DFT results

(101) surface of α-cristobalite SiO2 with a single-silanol density of 4.9 nm⁻², C atom (in C4H13N2OZr; bonded to 3 H and N; C-N 1.47 Å; one of 3 alike) of the adsorbed product of the step O-Zr(NMe2)3* + H2O → O-Zr(NMe2)2(OH)* + HNMe2 (earlier: Zr(NMe2)4 binds at O-H and loses NMe2 as HNMe2), surface coverage 0.61 nm⁻² by HSE06 ΔSCF on r²SCAN+rVV10 geometries (remark: not checked against measurements; the product may have lower forms) => core-level C 1s binding-energy shift (relative to C bonded to 3 H and N in gaseous Zr(NMe2)4) 0.05 eV